Crystal  Case  Functional  Remark  Desorption energy of the gaseous product [eV]
amorphous SiO₂ surface bearing 4.1 OH groups per nm²  reaction O-H* + O-Co(iPr-amd)* → (O)2Co* + HiPr-amd (later ligand exchange; following O-H* + Co(iPr-amd)2 → O-Co(iPr-amd)* + HiPr-amd; the grafted Co is bonded to one O of the surface; iPr-amd = N,N'-diisopropylacetamidinato), 1.45 nm² cell  HSE06-D3(BJ)//r2SCAN+rVV10  not checked against measurements; may be largely strain; one patch of a glass that a learned potential made; the reference surface isn't in its lowest form  2.41